Computed values

Crystal  Space group  System  Method  Remark  Nuclear quadrupole coupling constant CQ of ⁴⁷Ti [MHz]  EFG asymmetry (Vxx − Vyy)/Vzz
rutile TiO2  P42/mnm  Ni on Ti's site, charge -2, spin 1, about D2h symmetry, nucleus: Ti with 6 O at 1.87 to 2.01 Å, 2.9 Å from the atom with the most spin, mean of 2 alike  HSE06  not checked against measurements  20.9  0.20